SiH₃OC(CH₃)(CHC(CH₃)(O))(ads) → SiH₂OC(CH₃)(CHC(CH₃)(O))(ads) + H(ads) on Ru(10-15) was studied in RPBE//rev-vdW-DF2 (remark: it probably has a faster way to split; no saddle, as the path falls straight to the products; a reactant or product has no intact minimum), where its energy of the proposed path's top relative to the gas-phase reactant equals -0.38 eV.

Within HSE06 on r2SCAN+rVV10 geometries, indium- and tantalum-codoped Hf₀.₅Zr₀.₅O₂, space group Pbcn (No. 60), cation-site fractions 6.25% In and 6.25% Ta (unstressed, disorder represented by a single Hf₁₄Zr₁₄In₂Ta₂O₆₄ quasirandom cell) (remark: not checked against measurements) is found to have a highest filled level relative to the polar Pca21 phase's (aligned at the anions) of -0.33 eV and a lowest empty level relative to the polar Pca21 phase's (aligned at the anions) of 0.12 eV.

The reaction O-H* + SiMe2Cl2 → O-SiMe2Cl* + HCl (SiMe2Cl2 = dichlorodimethylsilane) on SiOCH, modeled as methylated amorphous SiO₂ with 2.8 Si-CH₃ and 1.4 OH per nm² (surface cell area 1.45 nm², p = 10 Pa) was studied in transition-state theory on ωB97M-V//r2SCAN+rVV10 (remark: r2SCAN+rVV10 missed its lab check on sticking probabilities; one patch of a glass that a learned potential made; the slab may have a lower form), where its log10 of the net rate per site in s⁻¹, ignoring competing reactions (150 °C) equals -7.4, its log10 of the net rate per site in s⁻¹, ignoring competing reactions (250 °C) equals -6.2, its log10 of the net rate per site in s⁻¹, ignoring competing reactions (350 °C) equals -5.3 and its log10 of the net rate per site in s⁻¹, ignoring competing reactions (450 °C) equals -4.6.

An In atom (with a share of the trapped electrons; neighbours O at 2.10, 2.12, 2.13 and 2.42 Å; nearest metal In at 2.67 Å; 2.7 Å from the defect) at interstitial H (charge -1; as a hydroxyl; nearest metals Zn at 2.5 Å, Ga at 2.6 Å, Zn at 2.6 Å, Zn at 2.6 Å and In at 2.7 Å) in amorphous phase of In-Ga-Zn-O with 3:1:2 cation stoichiometry was studied in r2SCAN (remark: not checked against measurements; a learned potential made the glass; it may ionize in a larger cell; metals trap two of the electrons, and in HSE06 such forms are almost never as stable as charge +1; includes a lasting rearrangement of the glass; without the cell's charged background, about 0.2 eV higher per unit of positive charge; with the core hole its sign may differ), where its initial-state In 1s binding-energy shift (relative to its element's mean in the defect-free film) equals 0.43 eV and its initial-state In 1s binding-energy shift (relative to the same atom without the defect) equals -0.07 eV.

Within HSE06 on r2SCAN geometries, a Zn atom (bonded to 4 O; 2.44 Å from the defect) at an O vacancy holding two H (charge +2; as one H on metal and a hydroxyl; the missing O was bonded to 2 In and 2 Zn; nearest metals Zn at 2.0 Å, In at 2.1 Å, In at 2.6 Å, Zn at 3.0 Å and Zn at 3.0 Å) in amorphous In-Zn mixed oxide with a molar In-to-Zn ratio of 1:2 (remark: such values missed their lab check; a learned potential made the glass) is found to have a quadrupole coupling C_Q of ⁶⁷Zn of 21.0 MHz.

The reaction Al-N + H2 → Al-H + H-N of one molecule with one Al-N bond in amorphous AlN (at the bond with the lowest transition state found) was studied in PBE0-D3(BJ) on r2SCAN+rVV10 geometries (remark: barely checked against measurements; a learned potential made the glass; probably about 0.2 eV too low, to judge by coupled cluster on molecules; the search is unsure in glasses with a metal; the molecule may have easier ways to react), where its activation barrier (from the molecule's lowest state beside the bond) equals 0.34 eV.

A Ga atom (bonded to 4 O at 1.81 to 1.89 Å) in amorphous InGaZnO4 (cooled at 3 K/ps) (defect-free, quenched sample 2) was studied in HSE06 on r2SCAN geometries (remark: such values missed their lab check; a learned potential made the glass), where its quadrupole coupling C_Q of ⁷¹Ga equals 9.2 MHz.

Within harmonic transition-state theory on RPBE//rev-vdW-DF2, SiH₂Cl₂* → SiH₂Cl* + Cl* on the Si-terminated Mo₅Si₃(110) surface (remark: it probably has a faster way to split) is found to have a log10 of the forward rate constant in s⁻¹ (200 °C) of 0.1, a log10 of the forward rate constant in s⁻¹ (300 °C) of 2.3, a log10 of the forward rate constant in s⁻¹ (400 °C) of 3.9, a log10 of the backward rate constant in s⁻¹ (300 °C, per site at unit coverages) of -4.2 and a log10 of the reaction probability per collision from the gas (300 °C) of -10.4.

Within scalar-relativistic CCSD(T), an isolated pair of neutral Cl and Ga atoms (lowest electronic state found, classical scattering by the repulsive part of the potential, by centre-of-mass energy) (remark: not checked against measurements) is found to have a momentum-transfer cross section (at 100 eV) of 3.35 Å², a momentum-transfer cross section (at 300 eV) of 1.94 Å², a momentum-transfer cross section (at 1000 eV) of 1.01 Å² and a momentum-transfer cross section (at 3000 eV) of 0.482 Å².

an adlayer of AlF on Mo(321) (1.11 nm² cell) was studied in RPBE//rev-vdW-DF2 (remark: not checked against measurements), where its mean adsorption energy per adsorbate (negative if bound) (0.9 per nm²) equals -2.76 eV, its mean adsorption energy per adsorbate (negative if bound) (5.4 per nm²) equals -2.80 eV, its mean adsorption energy per adsorbate (negative if bound) (10.8 per nm²) equals -2.65 eV, its mean adsorption energy per adsorbate (negative if bound) (12.6 per nm²) equals -2.56 eV, its mean adsorption energy per adsorbate (negative if bound) (14.4 per nm²) equals -2.46 eV and its mean adsorption energy per adsorbate (negative if bound) (16.2 per nm²) equals -2.38 eV.

Within r2SCAN + T-matrix and Boltzmann transport, N in an interstitial position (Nᵢ) in MgO (charge state -1, free-carrier scattering neglected, defect concentration 1 × 10²⁰ cm⁻³, T = 300 K, RTA) (remark: this method missed its lab check on dopants that give free carriers; the defect's scattering is probably a little low; rough, as an atom is too loosely held to be harmonic) is found to have a phonon frequency (below which 50% of the heat is carried) of 6.6 THz and a phonon mean free path (below which 50% of the heat is carried) of 25 nm.

Gaᵢ migration in cubic In₂O₃ (path: the lowest for long-range travel, charge +3) was studied in HSE06 (remark: a rival form or path lies close; not checked against measurements), where its lowest principal value of the saddle's elastic dipole less the ground state's orientation average (positive if it expands the crystal) equals -13.8 eV, its middle principal value of the saddle's elastic dipole less the ground state's orientation average (positive if it expands the crystal) equals -0.1 eV and its highest principal value of the saddle's elastic dipole less the ground state's orientation average (positive if it expands the crystal) equals 1.6 eV.

Within r2SCAN-D4//ωB97X-D3(BJ), the gas-phase dissociative electron attachment e⁻ + Si(NMe2)2(OMe) → Si(NMe2)2 + OCH3⁻ (remark: not checked against measurements) is found to have a thermochemical threshold energy at 0 K of 1.56 eV.

Within r2SCAN+rVV10 on r2SCAN geometries, an extra Cu atom in amorphous Y2O3 (charge 0, mean over cells' lowest sites) (remark: not checked against measurements; a learned potential made the glass; charge or spin leaves the guest in some cells; the glass settled further in some cells) is found to have a solution energy (against bulk Cu) of 1.48 eV and a solution energy (against a free Cu atom) of -2.65 eV.

An In atom (bonded to 5 O; 2.55 Å from the defect) at interstitial H (charge -1; as a hydroxyl; nearest metals In at 2.6 Å, In at 2.7 Å, In at 2.9 Å, In at 2.9 Å and Ga at 3.2 Å) in amorphous phase of In-Ga-Zn-O with 3:2:1 cation stoichiometry was studied in HSE06 on r2SCAN geometries (remark: such values missed their lab check, which had only other elements; a learned potential made the glass; it may ionize in a larger cell; metals trap two of the electrons, and in HSE06 such forms are almost never as stable as charge +1; the sign means little, as η is near 1), where its quadrupole coupling C_Q of ¹¹⁵In equals 137 MHz.

Within RPBE, a single Al adatom on bare TiN(111), ending in Ti (unreacted with the surface) (remark: the same calculation in r2SCAN+rVV10 missed its lab check; the program warned about an electronic state; the slab's magnetism may be an artefact) is found to have a binding energy against the free atom (positive if bound) of 3.23 eV.

An H atom (neighbours Zn at 1.66 Å (which has 4 O), In at 2.01 Å (5 O); nearest O at 2.66 and 2.69 Å) at an O vacancy holding one H (charge -1; as H on metal; the missing O was bonded to 2 In and 2 Zn; nearest metals Zn at 2.0 Å, In at 2.3 Å, In at 2.4 Å, Ga at 2.5 Å and Zn at 2.6 Å) in amorphous In-Ga-Zn oxide (In:Ga:Zn = 3:1:1) was studied in HSE06 on r2SCAN geometries (remark: such values missed their lab check, which had only other elements; a learned potential made the glass; it may ionize in a larger cell; metals trap two of the electrons, and in HSE06 such forms are almost never as stable as charge +1), where its quadrupole coupling C_Q of ²H equals 0.047 MHz and its field-gradient asymmetry η equals 0.53.

The reaction OH* + aniline → NHPh* + H2O on β-Si3N4(0001) with 6.0 OH and 6.0 NH per nm² (1.50 nm² cell) was studied in HSE06-D3(BJ)//r2SCAN+rVV10 (remark: r2SCAN+rVV10 missed its lab check on barriers; the slab has a lower form), where its activation barrier (from the adsorbed state) equals 2.64 eV and its transition-state energy (relative to the separated reactants) equals 1.81 eV.

A Ga atom (neighbours O at 1.85, 1.85, 1.86 and 1.87 Å; nearest metal Zn at 2.82 Å; 7.81 Å from the defect) at an O vacancy holding one H (charge 0; as H on metal; the missing O was bonded to 2 Ga and 1 Zn; nearest metals Ga at 1.9 Å, Ga at 2.0 Å, Zn at 2.1 Å, Ga at 2.6 Å and Zn at 3.1 Å) in amorphous Ga-Zn mixed oxide with a molar Ga-to-Zn ratio of 2:1 was studied in HSE06 on r2SCAN geometries (remark: a learned potential made the glass; this form is never the stable one in HSE06), where its net s spin on the atom (in its PAW sphere) equals 0.004 electrons, its net p spin on the atom (in its PAW sphere) equals 0.004 electrons and its net d spin on the atom (in its PAW sphere) equals 0.001 electrons.

the Ni(CO)₃* → Ni(CO)₂* + CO* step on the Ni-terminated (100) facet of δ-Ni₂Si, indexed with b < a < c was studied in rev-vdW-DF2, where its Ni-C distance in the transition state (breaking bond) equals 3.56 Å, its magnitude of the transition state's imaginary frequency (rigid slab) equals 114 cm-1, its net Bader charge on the adsorbate in the transition state equals -0.52 e and its zero-point correction to the forward barrier equals -0.01 eV.

Within r2SCAN+rVV10, the reaction SiPh(OMe)3 → SiPh(OMe)2* + OMe* (SiPh(OMe)3 = trimethoxy(phenyl)silane) on amorphous Al₂O₃ with 7.2×10¹⁴ OH/cm² (lateral cell area: 2.22 nm²) (remark: this method missed its lab check on barriers; one patch of a glass that a learned potential made; the slab has a lower form) is found to have an activation barrier (from the adsorbed state) of 1.08 eV and a transition-state energy (relative to the separated reactants) of -0.59 eV.

Within B2GP-PLYP-D3(BJ)//ωB97X-D3(BJ), the gas-phase electron-impact dissociative ionization e + SnH₂(NH₂)₂ → SnH₂(NH₂)⁺ + NH₂ + 2e (remark: not checked against measurements) is found to have a thermochemical threshold energy at 0 K of 9.99 eV.

Within rev-vdW-DF2, gaseous V(C5H5)2 (from the crystal with space group P21/c, 2 formula units per primitive cell) is found to have a dipole moment of 0.00 D, a lowest harmonic wavenumber of 10 cm-1 and a mean V-C bond length of 2.263 Å.

A Fe-on-Mg substitution (Fe_Mg) in rutile MgF₂ was studied in DD-RSH-CAM (remark: this method missed its lab check on levels), where its emission width at 300 K (hole capture at charge 0) equals 0.91 eV.

Substitutional Sn neighboring the Si self-interstitial (Sn_Si–Siᵢ) in Si (total spin moment of 0 μB in the +2 charge state and 1 μB in the +1 charge state) was studied in DD-r2SCAN (remark: one charge is never the lowest (negative U); the carrier changes its orbital on the way; such barriers missed their lab check, and real ones can be far lower), where its classical capture barrier from the configuration-coordinate curves (hole capture at charge +1) equals 0.09 eV.

the coincidence interface of Al3Sc(111) with N-terminated TiN(111) (matched at 1:4 surface cells, rotated by 0°, TiN strained by -3.4% and -3.4%) was studied in r2SCAN (remark: not checked against measurements; an idealized interface; the partner is strained, as a thick film wouldn't be), where its work of cleaving inside the Al3Sc, leaving its interfacial layer attached equals 2.67 J/m².

Within ωB97M-V//PBE0-D3(BJ), the gas-phase reaction [MoF4]2 → 2 MoF4 (remark: not checked against measurements; a ground state's spin is unsure) is found to have a dissociation enthalpy at 298 K of 100.7 kJ/mol, a Gibbs energy of reaction at 298 K and 1 bar of 48 kJ/mol, a Gibbs energy of reaction at 500 K and 1 bar of 13 kJ/mol and a Gibbs energy of reaction at 700 K and 1 bar of -21 kJ/mol.

gaseous SiH3(Me-amd) (name: (N,N'-dimethylacetamidinato)silane) was studied in r2SCAN-D4//ωB97X-D3(BJ) (remark: not checked against measurements), where its vertical ionization energy equals 7.93 eV and its adiabatic ionization energy (the cation is rearranged) equals 7.07 eV.

N-substituted SiGe (F-43m, 1.56% N occupancy on the Ge site, 3.7×10²⁰ cm⁻³) (ordered alloy phase, neutral dopant superlattice, r2SCAN cell parameters of the undoped host, 3m symmetry at the dopant, SOC excluded) was studied in r2SCAN (remark: not checked against measurements), where its band velocity relative to the undoped band's (corrected for the array's band folding, conduction band, at the level that one electron per dopant would reach) equals 0.76, its spectral weight kept by the unfolded band (conduction band, at the level that one electron per dopant would reach) equals 62 %, its share of the band on N (conduction band, at the level that one electron per dopant would reach) equals 1.3 % and its share of the band on the replaced atom before doping (conduction band, at the level that one electron per dopant would reach) equals 0.8 %.

Within RPBE//r2SCAN+rVV10, the reaction O(surface) + 2 HCl(g) → 2 Cl(surface) + H2O(g) on initially clean m-HfO₂(-111) after O → 2 Cl exchange at 5.3 O sites per nm² (lateral cell area of 1.31 nm²) (remark: not checked against measurements; a rebuilt layer, which a real surface needn't reach) is found to have a mean reaction energy (from zero up to this coverage) of -0.41 eV and a mean reaction energy (from 3.1 per nm² up to this coverage) of 0.07 eV.

Within ωB97M-V/C-PCM//B3LYP-D4, aqueous Si–Si hydrolysis of the silicon model cluster SiH₂(OH)–SiH₂SiH₃ (model with 3 extra explicit waters, reacting directly in pure water without forming an adduct) (remark: this method missed its lab check) is found to have a Gibbs energy barrier at 25 °C (largest rise from the reactants or any minimum reached first) of 102.3 kJ/mol and a log10 of the Eyring rate per bond in s⁻¹ (25 °C, in pure water) of -5.1.

Within transition-state theory on rev-vdW-DF2//r2SCAN+rVV10 (no better than guessing on published processes), the initial uptake of bis(ethylcyclopentadienyl)ruthenium after the inhibitor 3-hexyne (100 Pa; a full layer wherever it stays) on clean TiN(100) versus NH₂/NH-terminated amorphous Si₃N₄ (4.3 and 4.3 nm⁻², respectively) (P_prec = 10 Pa) (remark: this method missed its lab check on sticking probabilities; first steps on ideal surfaces, not a film's selectivity; one patch of a glass that a learned potential made; the limits are for a further step that takes 1 s or no time; the slab has a lower form; this approach missed its lab check on selectivity; uptake on Si3N4 is rough; uptake on TiN(100) may be too low) is found to have a lower limit of log10 of the uptake rate on TiN(100) over that on Si3N4 (150 °C) of 14.8, a lower limit of log10 of the uptake rate on TiN(100) over that on Si3N4 (250 °C) of 12.1, a upper limit of log10 of the uptake rate on TiN(100) over that on Si3N4 (150 °C) of 18.7 and a upper limit of log10 of the uptake rate on TiN(100) over that on Si3N4 (250 °C) of 15.2.